According to DFT (r2SCAN), potassium sodium aluminum fluoride (KNa2AlF6) (R3) has a B_0 of 52 GPa.

According to r2SCANh, lead hafnium oxide (Pb2HfO4) (P42/mbc) has a theoretical minimum direct band gap of 3.43 eV, a theoretical band gap in the presence of spin-orbit coupling of 3.23 eV, a calculated density of 8.68 g/cm³ and an energy relative to competing phases of 15 meV/atom.

At the phonons alone in PBEsol, at 300 K, with spin-orbit coupling level, the Sc-Zr-Pd compound ScZrPd6 (Fm-3m) shows a phonon-limited electrical resistivity at 300 K including spin-orbit coupling of 6.96 μΩ·cm and an electronic mean free path ℓ at T = 300 K with spin–orbit interaction of 39.9 nm.

According to DFT (r2SCAN), magnesium gallium oxide (Mg5Ga6O14) (C2/m) has an ε_∞ (r2SCAN) of 3.44.

At the DFT (r2SCAN) level, PdCoNiAgO4 (P2/m) shows a calculated density of 7.64 g/cm³, an energy relative to competing phases of 23 meV/atom, a cohesive energy of 4.39 eV/atom and a D(E_F) of 0.34 per eV per atom.

According to Boltzmann equation in PET-MAD, on a structure that the potential relaxed and DFT didn't, MgB12C2 (C2/c) (temperature: 300) has a direction-averaged lattice thermal conductivity at 300 K from the phonon BTE with a machine-learning interatomic potential of 39.68 W/m·K, a largest eigenvalue of the κ_l tensor at 300 K (MLIP + BTE) of 48.91 W/m·K, a κ_L along the lowest-κ direction at 300 K (MLIP, BTE) of 33.75 W/m·K, a κ_L,max/κ_L,min at 300 K (MLIP, BTE) of 1.45, a κ_L,avg (300 K, isotopically pure, BTE, MLIP) of 44.74 W/m·K and an average fractional linewidth Γ/ω at T = 300 K from the phonon BTE with an ML potential of 0.35 %.

At the hybrid DFT (HSE06) level, Be2TeSe (I-42d) shows a theoretical E_g of 2.93 eV.

At the DFT (r2SCAN) level, a (100)-oriented SiTe2O8 surface (P-1) shows an E_vac − E_VBM of 6.50 eV.

At the DFT (r2SCAN) level, the (10-12) surface of Y2Re3Ru (P63/mmc) shows a surface energy γ of 2.30 J/m².

At the DFT (r2SCAN) level, Sc3HfIr8Al4 (Pm-3m) shows a theoretical E_g of 0.00 eV.

According to r2SCAN+U, CsCuO3 (P21/c) has a net magnetization of 0.00 μ_B/atom.

According to r2SCAN+U, niobium vanadium oxide (Nb5V4O12) (Pm) has a modulus of rigidity (G) of 117 GPa and a modulus of elasticity of 286 GPa.

According to r2SCAN+rVV10, InAs (indium arsenide) (Pbam) has a modulus of rigidity (G) of 24 GPa and a modulus of elasticity of 63 GPa. Experiment gives InAs (F-43m) a shear modulus of 30.5 GPa (isotropic average) and a Young's modulus of 74 GPa.

At the a fit to the RPA's screening (on r2SCAN's bands) level, Al2SiAs2Se2 (P-42m) shows a screening wavenumber of 1.20 Å⁻¹.

According to r2SCANh, Sn3Ir2Zr2Mg2Li2 (P3m1) (no spin) has a mean atomic volume of 19.1 Å³/atom.

At the DFT (r2SCAN) level, Sc2Tc3Ni (P63/mmc) shows a modulus of rigidity (G) of 59 GPa and a modulus of elasticity of 160 GPa.

According to hybrid DFT (HSE06), MoTiH2S2 (Pmc21) has a theoretical E_g of 0.00 eV.

According to r2SCAN+U, Cu3GeTa2NbO11 (C2221) has a modulus of rigidity (G) of 46 GPa and a modulus of elasticity of 129 GPa.

At the phonons at Γ and the response to a field (r2SCAN+rVV10) level, silver zinc gallium telluride (AgZn2GaTe4) (I-42m) (temperature: 900, bands: hse06, carriers: electrons, doping: 19) shows a static relative permittivity supplied to AMSET of 11.1 and an effective polar optical phonon energy ħω_po of 24 meV.

According to r2SCAN with the coupling to phonons, Li3CaB6C6 (P-31m) has a Sommerfeld constant γ from r2SCAN of 13.19 mJ/(mol K²).

At the r2SCAN+rVV10 level, BaGe2PN5 (Pna21) shows a modulus of rigidity (G) of 74 GPa and a modulus of elasticity of 191 GPa.

According to Boltzmann equation in the hybrid HSE06, Si4C4O (P-3m1) (temperature: 300) has an average κ_L at 300 K (HSE06, BTE) of 213.74 W/m·K, a κ_L along the lowest-κ_L direction (HSE06, 300 K) of 148.4 W/m·K, a ratio of maximum to minimum directional lattice thermal conductivity at 300 K from the Boltzmann transport equation with HSE06 of 1.66, a phonon ⟨Γ/ω⟩ at 300 K (HSE06, BTE) of 0.22 % and a coherence fraction κ_C/κ_L at 300 K (HSE06, BTE) of 0.07 %.

At the r2SCAN+U level, calcium nickel oxide (CaNiO2) (R-3m) shows a calculated density of 4.88 g/cm³ and an energy relative to competing phases of 57 meV/atom.

According to r2SCAN+rVV10, GaGeAsSe (R3m) has a calculated density of 4.95 g/cm³ and a cohesive energy of 3.50 eV/atom.